## Mo (110), bare, reaction C5H9O* → C4H9* + CO* at a full inhibitor layer of pivalic acid (bound by tBuCOOH → C5H9O* + O* + ½ H2; 2.6 per nm²), cell footprint 1.54 nm²
transition-state theory on r2SCAN+rVV10 results
remark: this method missed its lab check on layers' densities and losses; the products may lie far above their lowest places
log10 of the reverse rate constant in s⁻¹ at 250 °C: 12.9